Q: What does the study of adsorption in HSE06+D4 (starting from r2SCAN's structures) give for a (010)-oriented surface of BaCrN2 (#64)?
A: The chlorine adsorption energy E_ads at the HSE06-D4 level is -2.53 eV.